DFT results

Q: What does DD-PBE0 on HSE06 geometries give for a substitutional Ru impurity at the Al site in aluminum nitride (charge 0, spin 1/2, about C1 symmetry)?
A: The total spin-up minus spin-down population of the Al atoms is 0.07 electrons, the total spin-up minus spin-down population of the N atoms is 0.23 electrons and the total spin-up minus spin-down population of the Ru atoms is 0.69 electrons.